DFT results

According to HSE06 hybrid DFT, samarium-doped Hf0.5Zr0.5O2 in the polar Pca2_1 phase, Sm on 18.8% of cation sites with compensating V_O on 4.69% of O sites (fully relaxed, single Hf13Zr13Sm6O61 SQS) (remark: not checked against measurements; the polar phase is strongly distorted; a more distorted form of the stress-free polar phase is lower) has an isotropic aggregate bulk modulus, (K_V + K_R)/2 of 190 GPa and a VRH shear modulus of 82 GPa.